First-principles data

Q: What does HSE give for the (010) surface of InGa₃PSb₃ [P1, No. 1] (6.4 Å thick film)?
A: The electron affinity is 4.48 eV.